Computed values

PBEsol+DMFT gives ScTiRe4 (F-43m) a calculated bandgap energy of 0.00 eV.
HISS predicts that HfTa2O7 (Pa-3) has a calculated bandgap energy of 6.69 eV.